tetragonal NbNiSi2 in P4/nmm by DFT-PBEsol -> calculated VBM–CBM gap 0.00 eV
tetragonal Cu2NiSn in P4/mmm by HSE12s -> calculated VBM–CBM gap 0.00 eV
Zn2HgSTe2 in Imm2 by TASK -> calculated VBM–CBM gap 1.27 eV
tetragonal BeHgS4Zn2 in I-42m by DFT-HSE06 -> calculated VBM–CBM gap 2.81 eV
VSe2 in Pnma, on the lattice of HfSe2 by PBEsol+DMFT -> calculated VBM–CBM gap 0.00 eV
monoclinic BiO2 in C2/c by DFT-PBEsol -> calculated VBM–CBM gap 1.18 eV [experiment: optical gap 2.0 eV (monoclinic, powder, UV-Vis diffuse reflectance)]
rhombohedral AlBGa2P4 in R3m, -1.5% biaxial strain parallel to (11-20) by AM05 -> calculated VBM–CBM gap 0.82 eV
InGaAlN3 in Cm, +1.6% biaxial strain in the (010) plane, other dimensions held by DFT-PBEsol -> calculated VBM–CBM gap 1.02 eV
tetragonal As2Ga4PSb in P-4m2 by DFT-HSE06 -> calculated VBM–CBM gap 1.10 eV
rutile O2Ru, applied [110]–[001] shear of +3.6% by DFT-HSE06 -> calculated VBM–CBM gap 0.00 eV [experiment: unstrained O2Ru (rutile, P42/mnm): band gap 0 eV (metallic, no gap)]
orthorhombic BaMg2P2 in Fddd by DFT-HSE06 -> calculated VBM–CBM gap 1.61 eV
cubic perovskite BaMoO3 in Pm-3m, -1% uniaxial strain along [001] by HSE12s -> calculated VBM–CBM gap 0.00 eV